[HISS] 3 H added to a Ga vacancy near the interface of a-HfO2 deposited on a-InGa3Zn2O8, 3.0 Å deep in a-InGa3Zn2O8, measured from interface 1 (remark: one site in one model; the defect moves or rebonds away from this site; includes a wider rearrangement of the stack; not checked against measurements): binding energy (positive if bound) relative to 3 free H atoms (charge +3 before and after) = 15.32 eV, binding energy (positive if bound) relative to 3 free H atoms (Fermi level at the VBM of amorphous InGa3Zn2O8) = 15.32 eV